Calculated properties

TaMoS<sub>2</sub>Se<sub>2</sub> (space group Pmc2<sub>1</sub>), neutral Se<sub>S</sub> center (next to 1 Mo and 2 Ta), 24-atom cell, from the pure elements by optB88-vdW (remark: doubtful: it includes the strain energy of another functional's geometry) → formation energy 0.82 eV
Sc<sub>5</sub>Fe<sub>2</sub>Cu (space group Fmmm), neutral V<sub>Fe</sub> center, 32-atom cell, from the pure elements by PET-OMat-S (machine-learned potential) → formation energy 0.43 eV
Tl<sub>5</sub>Se<sub>2</sub>I (space group I4/mcm), neutral V<sub>Se</sub> center, 32-atom cell, from the pure elements by r²SCAN → formation energy 2.50 eV
zinc-blende ZnPo, neutral V<sub>Zn</sub> center, 32-atom cell, Po-rich by PBEsol → formation energy 0.86 eV
Ti<sub>5</sub>GeSi<sub>2</sub> (space group Ama2), neutral Ti<sub>Ge</sub> center, 32-atom cell, from the pure elements by optB88-vdW (remark: doubtful: it includes the strain energy of another functional's geometry) → formation energy 2.56 eV
Zr6NbMoC8 (space group C2/m), neutral Nb-on-Zr antisite (site 3 of 3), 48-atom cell, from the pure elements by optPBE-vdW (remark: doubtful: it includes the strain energy of another functional's geometry) → formation energy 0.68 eV
AgCu<sub>3</sub>Al<sub>2</sub> (space group P3m1), neutral V<sub>Cu</sub> center (site 3 of 3), 54-atom cell, from the pure elements by GAM (remark: doubtful: it includes the strain energy of another functional's geometry) → formation energy 1.61 eV
Ca<sub>4</sub>Ir (space group Pm-3m), neutral V<sub>Ca</sub> center (12-fold site), 40-atom cell, Ca-rich by mBEEF (remark: doubtful: it includes the strain energy of another functional's geometry) → formation energy 0.33 eV
LaAg<sub>9</sub>Zn<sub>3</sub> (space group P-1), neutral Zn<sub>Ag</sub> center (14-fold site), 26-atom cell, from the pure elements by MACE-MPA-0 (machine-learned potential) → formation energy -0.02 eV
In<sub>3</sub>Ga<sub>4</sub>AlSb<sub>8</sub> (space group Pm), neutral In<sub>i</sub> center, 32-atom cell, from the pure elements by PBEsol → formation energy 1.75 eV
Ga<sub>2</sub>Al<sub>4</sub>N<sub>5</sub>P (space group P3m1), neutral P<sub>Al</sub> center (site 4 of 4), 36-atom cell, from the pure elements by HSE06 (remark: doubtful: it includes the strain energy of another functional's geometry) → formation energy 5.74 eV
GeSi5 (space group C2), neutral Ge-on-Si antisite (site 1 of 6), 48-atom cell, Ge-rich by SevenNet-0 (machine-learned potential) → formation energy -0.05 eV
cubic quadruple perovskite Mn<sub>7</sub>CdO<sub>12</sub>, neutral Cd<sub>Mn</sub> center (6-fold site), 40-atom cell, from the pure elements by r2SCAN+rVV10 (remark: doubtful: it includes the strain energy of another functional's geometry) → formation energy 2.90 eV
NbW2MoTe8 (space group P3m1), neutral Mo-on-W antisite (site 1 of 2), 36-atom cell, from the pure elements by LDA (remark: doubtful: it includes the strain energy of another functional's geometry) → formation energy -0.71 eV
RuCoPbO<sub>6</sub> (space group P312), neutral V<sub>O</sub> center, 27-atom cell, from the pure elements by PBEsol (remark: doubtful) → formation energy 2.29 eV
YMnCo<sub>4</sub> (space group F-43m), neutral V<sub>Y</sub> center, 24-atom cell, from the pure elements by PBEsol → formation energy 3.88 eV
TaNb<sub>3</sub>W<sub>3</sub>Mo (space group R3m), neutral Nb<sub>W</sub> center (next to 1 Mo, 4 Nb, 3 Ta and 6 W), 32-atom cell, from the pure elements by HSE06 (remark: doubtful: it includes the strain energy of another functional's geometry) → formation energy 0.09 eV
Y<sub>2</sub>Pt<sub>3</sub>AlSi<sub>4</sub> (space group P-4m2), neutral N<sub>i</sub> center, 30-atom cell, from the pure elements by PBEsol → formation energy 0.17 eV
Ba<sub>2</sub>Zr<sub>6</sub>O<sub>13</sub> (space group C2/m), neutral Li<sub>i</sub> center, 42-atom cell, from the pure elements by HSE06 (remark: doubtful: it includes the strain energy of another functional's geometry) → formation energy 0.60 eV
YRhAu<sub>2</sub> (space group P4/mmm), neutral B<sub>i</sub> center, 32-atom cell, from the pure elements by TM (remark: doubtful: it includes the strain energy of another functional's geometry) → formation energy 0.92 eV
V5Mo4 (space group I4/mmm), neutral N interstitial, 27-atom cell, Mo-rich by LDA (remark: doubtful: it includes the strain energy of another functional's geometry) → formation energy -3.20 eV
V<sub>2</sub>MoRu (space group P4/mmm), neutral vanadium-on-Ru antisite defect, 32-atom cell, from the pure elements by WC (remark: doubtful: it includes the strain energy of another functional's geometry) → formation energy 0.30 eV
Ca<sub>5</sub>Si<sub>2</sub>Bi (space group Fmmm), neutral V<sub>Bi</sub> center, 32-atom cell, from the pure elements by PBEsol → formation energy 3.18 eV
Cd4Zn3S5Te2 (space group R3m), neutral S vacancy (site 3 of 5), 42-atom cell, from the pure elements by SOGGA (remark: doubtful: it includes the strain energy of another functional's geometry) → formation energy 2.74 eV
ZrTi3N (space group Pm-3m), neutral Ti vacancy, 40-atom cell, from the pure elements by SevenNet-l3i5 (machine-learned potential) → formation energy 2.24 eV
Mo3 Re1 S6 Se2 (space group Pmm2, orthorhombic), neutral Se self-interstitial (Se_{i}), 24-atom cell, μ_i = μ_i(pure element) by MACE-MPA-0 (machine-learned potential) (remark: doubtful: it includes the strain energy of another functional's geometry) → formation energy 2.96 eV
ScZrPd<sub>4</sub>Ga<sub>2</sub> (space group P-6m2), neutral Sc<sub>Zr</sub> center, 32-atom cell, from the pure elements by HSE06 (remark: doubtful: it includes the strain energy of another functional's geometry) → formation energy -0.37 eV
Ba5Ca (space group P4/mmm), neutral Ba vacancy (next to 8 Ba), 24-atom cell, Ca-rich by r2SCAN+SOC (remark: doubtful: it includes the strain energy of another functional's geometry) → formation energy 1.23 eV
Zr10MnSb5 (space group C2), neutral Zr vacancy (15-fold site), 32-atom cell, from the pure elements by r²SCAN → formation energy 2.24 eV
half-Heusler NiMnSb, neutral Sb<sub>Ni</sub> center, 24-atom cell, from the pure elements by r²SCAN → formation energy 3.71 eV
HfZr<sub>3</sub>P<sub>4</sub> (space group Pm-3m), neutral C<sub>i</sub> center, 32-atom cell, from the pure elements by r²SCAN (remark: doubtful) → formation energy 3.25 eV
TiWCo<sub>3</sub>Al<sub>3</sub> (space group P-4m2), neutral W<sub>Co</sub> center (next to 4 Al, 4 Co and 4 W), 32-atom cell, from the pure elements by PBEsol (remark: doubtful) → formation energy 0.39 eV